DFT results

compound	system	theory	remark	relative weight of the specified vibration in the band [%]
amorphous Si3N4 with 4.3 NH2 and 4.3 NH per nm²	band of the rock of CH3 bonded to Si (mixed with the wag of NH2 bonded to Si; the 4th highest in wavenumber of 4 such; one mode per cell) at the reacting site after the step N-H* + SiMe3(NMe2) → N-SiMe3* + HNMe2, 1.2 nm² cell	r2SCAN+rVV10	one small patch, and a learned potential made the glass; the product may have lower forms	58
amorphous InGaZnO₄ surface with 6.9 OH groups per nm²	band of the bend of OH bonded to Ga and In (the lower in wavenumber of 2 such; one mode per cell) at the reacting site after the step O-Si(SiCl3)Cl2* + H2O → O-Si(SiCl3)Cl(OH)* + HCl (earlier: Si2Cl6 binds at O-H and loses Cl as HCl; SiCl3 = trichlorosilyl), A_cell = 1.2 nm²	r2SCAN+rVV10	one small patch, and a learned potential made the glass; the product may have lower forms	56
α-cristobalite SiO₂(101) slab bearing 4.9 single silanols (≡Si-OH) per square nanometer of surface	band of the rock of CH3 bonded to Si (mixed with the antisymmetric Si-C stretch of CH3 bonded to Si; the 2nd highest in wavenumber of 3 such; 2 modes per cell) at the reacting site before the step O-SiMe3* + MoO2Cl2 → O-MoO2Cl* + SiMe3Cl (earlier: SiMe3(NMe2) binds at O-H and loses NMe2 as HNMe2), A_cell = 1.6 nm²	r2SCAN+rVV10	-	58
Si(111):H with one H on every atop site	band of the rock of CH3 bonded to Si (mixed with the antisymmetric Si-C stretch of CH3 bonded to Si; the lower in wavenumber of 2 such; 2 modes per cell) at the reacting site after the step Si-H* + SiMe3(NMe2) → Si-SiMe3* + HNMe2, A_cell = 1.2 nm²	r2SCAN+rVV10	the product may have lower forms	51
hydroxylated α-Al₂O₃(0001) (15.3 bridging OH/nm²)	band of the antisymmetric deformation of CH3 bonded to O (mixed with the umbrella of CH3 bonded to O; 4 modes per cell) at the reacting site after the step O-H* + SiPh(OMe)3 → O-SiPh(OMe)2* + MeOH, A_cell = 1.4 nm²	r2SCAN+rVV10	the product may have lower forms	75
uncovered (0001) face of ruthenium	band of the skeletal bend at C bonded to O and W (mixed with the skeletal bend at W bonded to four C and four Ru; the higher in wavenumber of 2 such; 2 modes per cell) at the reacting site after the step W(CO)5* → W(CO)4* + CO* (earlier: W(CO)6 dissociates at its bond to CO), A_cell = 1.0 nm²	r2SCAN+rVV10	the product may have lower forms	36